Computed values

HSE06 predicts that S_Si substitutional impurity at the CoSi₂(111)∥Si(111) interface, type-B orientation (1.95×10¹⁴ cm⁻²) (remark: the contact is strongly strained; a lone dopant may differ; an idealized interface; the same calculation in r2SCAN failed its lab check) has an energy on the substitutional site in the interior of Si relative to the main interface site of 1.68 eV, an energy change on moving the impurity from the main interface site to a substitutional site in the third atomic layer of Si of 1.93 eV, an energy change on moving the impurity from the main interface site to a substitutional site in the second atomic layer of Si of 0.00 eV and a dopant energy on the Si sublattice deep inside CoSi₂, relative to the primary interface site of 1.57 eV.
r²SCAN+rVV10 with HSE06 band edges predicts that R3̄m Bi₂Se₃(0001) on Pca2₁ HfO₂(100) has a valence band discontinuity ΔEv (positive if higher in the film) of 2.35 eV.
r²SCAN+rVV10 gives the I4̄ Ti₃Ge(110)/P6₃mc AlN(101̄0) interface (remark: this method failed a lab check: work of separation) a work per unit area to separate the interface into two free surfaces of 2.71 J/m^2.
r²SCAN+rVV10 gives the F4̄3m GaN(110)/Im3̄ IrSb₃(110) interface a minimum atom–atom distance between film and substrate of 2.19 Å.
r²SCAN gives Cu in Pt at 500 K a grain boundary segregation free energy of 0.078 eV, a most negative segregation energy of -0.037 eV and a solute relaxation volume of -3.268 Å^3.
r²SCAN+rVV10 predicts that the I4/mmm KAgO(110)/R3̄m Sb₂Te₂Se(0001) interface has a work per unit area to separate the interface into two free surfaces of 0.32 J/m^2, a minimum atom–atom distance between film and substrate of 3.23 Å and a potential step due to the interface dipole of -0.81 eV.
r²SCAN predicts that a Nb₆C₅/AlGaN₂(0001̄) Schottky junction has an interfacial energy of -0.78 J/m^2.
r²SCAN with HSE06 band edges predicts that TiIr on SiGe(001) (remark: this method failed its lab check) has an electron injection barrier of 0.57 eV and a hole injection barrier of 0.46 eV.